Calculated properties

When Pd2Bi3 (P63/mmc, #194) is calculated with r2SCAN, the compression modulus is 88 GPa.
We ran r2SCAN on the point defect H_i in HfTa3SiB3O16 (P-4m2, #115) and found that its binding energy of a single interstitial H atom is -1.42 eV, its effective volume of one added hydrogen atom is 5.7 Å^3 and its change in total magnetization of the cell upon insertion of one H atom is 1 μB.